DFT results

Within PBE0-D3(BJ)//ωB97X-D3(BJ), gaseous AlO2 (name: aluminium dioxide) (remark: not checked against measurements) is found to have a vertical ionization energy of 10.33 eV, a vertical electron affinity (VEA) of 3.82 eV, an adiabatic electron affinity (AEA) of 3.99 eV and a first VDE of the corresponding monoanion of 3.97 eV.

The reaction [C6H6N]* + Ru(tmm)(CO)3 → [C6H6N]Ru(tmm)(CO)2* + CO (Ru(tmm)(CO)3 = tricarbonyl(trimethylenemethane)ruthenium) at a full inhibitor layer of aniline (bound by aniline + OH* → C6H6N* + H2O; 2.3 per nm²), less one molecule per cell, on hydroxylated ZrO2(-111) in the monoclinic phase, with 4.5 bridging OH/nm² (lateral cell area: 1.33 nm²) was studied in ωB97M-V//r²SCAN+rVV10 (remark: not checked against measurements), where its E(adsorbed products) − E(separated reactants) equals 0.25 eV.

Within GGA-PBEsol, polar orthorhombic (Pca21) HfO2 with Si on 6.25% of the cation sites ((001) film at -3% biaxial strain, one quasi-random Hf30Si2O64 cell, single domain, axis 1 the long one and 3 along the polarization as counted from fluorite) (remark: not checked against measurements; functionals disagree widely) is found to have an effective piezoelectric coefficient d33,f of a clamped film along the film normal of 0.27 pm/V.

Within optB88-vdW on rev-vdW-DF2 geometries, an ordered monolayer of the alkyne C20H38 (R-C≡CH → RCC* + ½ H2, R = octadecyl) on clean Mo(110) single-crystal surface (remark: this kind of calculation missed its lab check) is found to have a grafting density σ with minimum energy per molecule (σ = 3.58, 4.09 or 4.77) of 3.58 molecules/nm².

Within r²SCAN-D4//ωB97X-D3(BJ), dissociative electron attachment to gas-phase AlH2(OSiH3) forming SiH3O⁻ and AlH2 (remark: not checked against measurements) is found to have an Eth (thermochemical, 0 K) of 2.46 eV.

A freestanding [100]-oriented nanowire, 0.45 nm in diameter, of cubic aluminum (space group #225) (periodic cell containing 4 atoms) was studied in RPBE on rescaled r²SCAN geometries (remark: not checked against measurements; run without spin, though it may be magnetic), where its energy per atom relative to the bulk crystal at 0 K equals 1.139 eV per atom and its effective surface energy γ_eff at 0 K (excess energy per nominal area) equals 1.25 J/m^2.

HCl* on I-precovered Ir(111), 5.8 I nm⁻² (simulation cell of 1.03 nm² in the surface plane) was studied in r²SCAN+rVV10//rev-vdW-DF2 (remark: the same calculation in rev-vdW-DF2 missed its lab check on clean surfaces; it binds differently on the clean surface), where its adsorption energy difference from the bare surface (positive if weaker) equals -0.13 eV.

gas-phase MoBr2(CO)3 fragmenting into MoBr(CO)3 and atomic bromine was studied in B2GP-PLYP-D3(BJ)//ωB97X-D3(BJ) (remark: not checked against measurements; a ground state's spin is unsure), where its energy required to break the bond at T = 0 K equals 2.63 eV.

orthorhombic Al2Sn2Sr3 (space group #71) (structure optimized with r2SCAN, axes chosen so that c > b > a) was studied in LAK + Boltzmann transport with a constant mean free path (remark: the same calculation in r2SCAN missed its lab check; a component's sign depends on the scattering that is assumed; so anisotropic that a polycrystal's value can lie far from the mean), where its low-field ordinary Hall constant at 295 K for a field applied along the a direction (positive if hole-like) equals -4.20 ×10⁻¹⁰ m³/C, its ordinary Hall coefficient for B ∥ b and ωcτ ≪ 1 at 295 K (RH < 0 for electrons) equals -0.844 ×10⁻¹⁰ m³/C, its 295 K low-field ordinary Hall coefficient (B along c, electrons negative, holes positive) equals 0.673 ×10⁻¹⁰ m³/C and its directional mean of the ordinary Hall coefficient for ωcτ ≪ 1 at 295 K (RH < 0 for electrons) equals -1.46 ×10⁻¹⁰ m³/C.

Within ωB97M-V/SMD//B3LYP-D4, the first transition state in the aqueous cleavage of the Ge-H bond of GeH(GeH3)2-H (a cluster model of germanium) by water (helped by ethylenediamine) (3 further explicit waters, etchant at 1 mol/L, associative path; at this point: Ge-O forms) is found to have a Ge-H WBO (bond to leaving group) of 0.94, an IAO-derived charge of the germanium center of 0.31 e, a partial charge on the leaving hydrogen from intrinsic atomic orbital analysis of -0.10 e and a Ge-O Wiberg bond order (forming bond) of 0.22.

A surface Ru atom (bonded to 6 Al and 4 Ru, and to Br of the adsorbate; 0.1 Å above the adsorbate-free surface's top heavy atom; one of 4 alike) beside intact adsorbed TiBr4 on pristine RuAl (110) facet (areal coverage of 1.00 per square nanometer) was studied in r²SCAN on r²SCAN+rVV10 geometries (remark: partly dissociated, with a bond stretched by over 18%; at best metastable, as a reacted form is lower), where its atoms-in-molecules (AIM) charge on Ru in the ground state equals -1.52 e, its final-state Bader charge of Ru, including the core-hole charge equals -1.40 e and its full span of initial-state Ru 3d5/2 XPS shifts within the set of like atoms (highest − lowest) equals 0.07 eV.

Within r²SCAN+rVV10, Pb-doped tetragonal (P42/nmc) Hf0.5Zr0.5O2 with Pb on 9.38% of cation sites and compensating vacancies on 4.69% of O sites (zero pressure, one Zr15Hf14Pb3O61 SQS) (remark: not checked against measurements; the tetragonal cell is distorted, and is tetragonal only on average) is found to have an average high-frequency dielectric constant ε∞ of 5.02.